(11-20) rhombohedral PbSrF4 surface (R-3m), t_film = 4.1 Å by HSE06@PBE => E_vac − E_CBM 1.15 eV
(100) tetragonal ordered Zr0.5Ti0.5O2 surface (I-4m2), t_film = 3.9 Å by HSEsol => E_vac − E_CBM 3.16 eV
(0001) hexagonal TlMo3Te3 surface (P63/m), t_film = 9.2 Å by PBE => E_vac − E_CBM 4.28 eV
(001) wolframite-type TaScO4 surface (P2/c), t_film = 7.7 Å by PBE => E_vac − E_CBM 3.50 eV
(110) GaSb surface, t_film = 17.1 Å by HSE06@PBE => E_vac − E_CBM 3.72 eV [observed: electron affinity = 4.06 eV (single crystal, (110) face, photoelectric threshold minus gap)]
zinc-blende HgSe (F-43m), (110) surface, 4.3 Å film by r2SCAN+rVV10 => E_vac − E_CBM 4.20 eV
(11-20) trigonal ordered CuGa0.5Al0.5O2 surface (P-3m1), t_film = 7.4 Å by PBEsol => E_vac − E_CBM 3.92 eV
GeBr2, nanosheet by r2SCAN => E_vac − E_CBM 3.94 eV
(11-20) trigonal LuLaO3 surface (P3m1), t_film = 7.5 Å by LAK => E_vac − E_CBM 1.21 eV
(11-20) rhombohedral ordered In0.2Al0.8P0.6As0.4 surface (R3m), t_film = 8.0 Å by PBE => E_vac − E_CBM 4.16 eV
(100) orthorhombic GeSi5 surface (Imm2), 5.8 Å slab, dangling bonds saturated with H by PBE => E_vac − E_CBM 3.34 eV
H-LaBO3 (P21/m), (010) surface, 7.7 Å film by PBE => E_vac − E_CBM 2.58 eV
orthorhombic ordered Sn0.5Ge0.5S (Pmc21), nanosheet, N = 2 layers by PBEsol (remark: doubtful) => E_vac − E_CBM 4.06 eV
(10-10) 6H-ZnS surface, t_film = 4.4 Å by r2SCAN+D3(BJ)-ATM => E_vac − E_CBM 4.08 eV [observed: ZnS (cubic, F-43m): electron affinity = 3.9 eV (298 K)]
(100) rutile-type ZrO2 surface, t_film = 4.9 Å by HSE06@PBE => E_vac − E_CBM 2.77 eV [observed: ZrO2 (phase not stated): electron affinity = 2.4 eV]
(110) rock-salt PbTe surface, t_film = 9.1 Å by PBEsol => E_vac − E_CBM 3.94 eV [observed: PbTe (Fm-3m): electron affinity = 4.7 eV]
(11-20) hexagonal CaKCO3F surface (P-6m2), t_film = 5.2 Å by PBE => E_vac − E_CBM 1.73 eV
Ga2AlNP2 (Cm), (010) surface, 5.5 Å film by PBE0@PBE => E_vac − E_CBM 4.03 eV
(11-20) rhombohedral ordered Mg2Si0.5Ge0.5 surface (R-3m), t_film = 9.0 Å by PBEsol => E_vac − E_CBM 3.43 eV
ordered GeSe0.5S0.5, nanosheet by HSEsol => E_vac − E_CBM 3.09 eV
(110) ZnTe surface, t_film = 4.4 Å by PBE => E_vac − E_CBM 3.09 eV [observed: ZnTe (F-43m): electron affinity = 3.5 eV (approximate value)]
Na2ReI6 (R-3), sheet, 1 layer by PBE => E_vac − E_CBM 4.99 eV
(001) rock-salt AgCl surface (Fm-3m), t_film = 8.4 Å by PBE => E_vac − E_CBM 4.43 eV [observed: AgCl (Fm-3m): electron affinity = 3 eV]
(11-20) rhombohedral ZnK4As2 surface (R-3m), t_film = 11.4 Å by r2SCAN => E_vac − E_CBM 2.00 eV